Calculations on Se on P's site in BaGe2P2 (space group P42mc) (in the growth that favours it most) with r2SCAN with HSE06 band edges yield a ΔEf(q = +1) with the Fermi energy at the VBM of 0.69 eV and a ΔEf(q = 0) with the Fermi energy at the VBM of 1.93 eV.

With r2SCAN with HSE06 band edges, we obtain for a substitutional Br impurity at the S site in Mo3MgS4 (space group P-1) (Wyckoff 2i, x = 0.21, y = 0.67, z = 0.2, growth conditions giving the defect its lowest formation energy) a ΔEf(q = +1) with the Fermi energy at the VBM of 0.56 eV, a ΔEf(q = 0) with the Fermi energy at the VBM of 2.42 eV and a ΔEf(q = -1) with the Fermi energy at the VBM of 4.35 eV.